Computed values

RuPd<sub>3</sub>Ir<sub>2</sub>Si<sub>3</sub> [Amm2]; PBEsol+SOC; D(E) averaged from about 0.2 eV below to about 0.2 eV above E<sub>F</sub>: 0.600 states/eV per atom
Sb<sub>2</sub>GaP<sub>2</sub>As [Imm2]; GGA-PBEsol; D(E) averaged from about 0.2 eV below to about 0.2 eV above E<sub>F</sub>: 0.288 states/eV per atom